[HSEsol] GaScZnO4 (space group Imma) (remark: doubtful: it includes the strain energy of another functional's geometry): energy relative to the composition-weighted average of ZnGa2O4 and ZnSc2O4 in their Fd-3m forms = 32.26 meV per atom